First-principles data

| crystal | space group | case | functional | remark | result |
|---|---|---|---|---|---|
| reaction Ru(cyclo[C(CH(CH2)(CH3))CHCHC(CH3)CHCH])(chd)* → Ru(chd)* + cyclo[C(CH(CH2)(CH3))CHCHC(CH3)CHCH]* on Ru(10-15) | - | chd: 1,3-cyclohexadiene | harmonic transition-state theory on RPBE//rev-vdW-DF2 | an adsorbate's ring lies on the surface, and has nearly left its metal; the barrier may be too low, as DFT didn't follow the whole path | log10 of the rate constant of the forward reaction in s⁻¹ at 200 °C 11.9; log10 of the rate constant of the forward reaction in s⁻¹ at 300 °C 12.1; log10 of the rate constant of the forward reaction in s⁻¹ at 400 °C 12.2 |
| pristine palladium (111) substrate | - | O atom (bonded to H and C, and to Pd of the surface) of intact adsorbed MeOH, adsorbate coverage of 0.95 per nm² | PBEsol ΔSCF on r²SCAN+rVV10 geometries | - | O 1s binding energy (referenced to the Fermi level, calibrated to one measured line) 532.55 eV |
| surface of dried amorphous SiO2, with exposed Si atoms under strain and 1.4 free OH per square nanometre | - | surface Si atom (bonded to 4 O, and to N of the adsorbate; 1.4 Å below the adsorbate-free surface's top heavy atom) beside intact adsorbed Zr(NMe2)4, adsorbate coverage of 0.69 per nm² | HSE06 ΔSCF on r²SCAN+rVV10 geometries | its lab check passed, but had no case like this; one small patch, and a learned potential made the glass; the surface is metastable, as it has a lower form | Si 2p3/2 BE (vs. E_vac of the adsorbate-free surface, one-point calibration to experiment) 109.06 eV; Si 2p3/2 binding energy shift relative to the substrate peak 0.21 eV |
| cubic GaSb | - | vacancy-H pair (V_Sb–H_i), lowest formation energy configuration for each q | HSE06 hybrid DFT | a charge isn't stable at this strain; not checked against measurements | change in defect formation energy at -2% biaxial strain in the (001) plane, most favorable orientation, charge state +2, Fermi level at the VBM 261 meV |
| Si0.5Ge0.5(100)-(2×1), with one H on each dimer atom, then modified (added HCl: 2.4 per nm²) | - | recoil ejection of Cl from the surface, kick along the outward normal to the Cl atom, which has 1 Cl-Si bond to the surface and is outermost, 1.22 nm² cell at 0 K | r²SCAN molecular dynamics | not checked against measurements | estimated outward kinetic energy Ek retained by Cl3Si after ejection by a recoil of 4.203 eV 0.08 eV; estimated outward kinetic energy Ek retained by Cl3Si after ejection by a recoil of 6.177 eV 0.65 eV; estimated outward kinetic energy Ek retained by Cl3Si after ejection by a recoil of 6.517 eV 0.69 eV |
| Al diffusion along the coincidence interface of Rh(111) with O-terminated α-quartz SiO2(0001) | - | matched at 13:4 surface cells, rotated by 13.9°, SiO2 strained by -1.5% and -1.5% | RPBE | the same calculation in r2SCAN missed its lab check; an idealized interface; metastable, as the host can rebuild around the defect | Em^[-101] (Al interstitial/interstitialcy) 1.58 eV; Em^[1-21] (Al interstitial/interstitialcy) 1.58 eV |
| anatase TiO2 | I41/amd | Y on Ti's site | HSE06 hybrid DFT | the host's gap is unsure; not checked against measurements | (+2/+1) double donor level above the valence band 0.88 eV; (+2/+1) double donor level below the conduction band 2.79 eV; (+1/−1) transition level above the valence band 1.11 eV; (+1/−1) transition level below the conduction band 2.57 eV |
| hydroxylated monoclinic HfO2(-111), with 2.3 terminal OH and 2.3 bridging OH per nm² | - | gain peak (mostly the antisymmetric C-H stretch of CH3 bonded to C; the higher in wavenumber of 2 such) in the infrared difference spectrum (after less before, reacting groups only, field normal to the surface, 20 cm-1 line width) of the step O-H* + AlEt3 → O-AlEt2* + C2H6, 1.3 nm² cell | r²SCAN+rVV10 | such values missed their lab check in r2SCAN+rVV10; the product may have lower forms | harm. freq. 3073 cm⁻¹ |
| adsorbed O2 on bare Ag(111) | - | non-dissociative adsorption, θ = 0.87 nm⁻² | r²SCAN+rVV10 | - | net Bader charge of the adsorbate -0.49 e; change in work function on adsorption (ΔΦ) 0.35 eV; magnitude of the net Hirshfeld spin moment on the adsorbate 1.26 μ_B |
| cubic Y2O3 | Ia-3, No. 206 | Hf-vacancy pair (Hf_Y–V_O), lowest formation energy configuration for each q | DD-r²SCAN | not checked against measurements | relaxation volume in charge state 0 -4.8 Å3 |
| an O vacancy with added N near the interface of Al2O3 on 4H-SiC(0001) | - | 0.8 Å into the amorphous Al2O3 from interface 1, the Si face, (0001), of 4H-SiC against Al2O3 | HSE06 hybrid DFT | one site in one model; one charge is only metastable; the glass itself may hold the carrier; this method missed its lab check | position of the +1/0 charge transition level relative to the valence-band maximum of 4H-SiC -0.57 eV |
| gas-phase dissociative ionization e⁻ + PtCl2(PMe3) → PtCl(PMe3)⁺ + Cl + 2 e⁻ | - | - | ωB97M-V//ωB97X-D3(BJ) | not checked against measurements | reaction threshold energy from thermochemistry at 0 K 10.97 eV |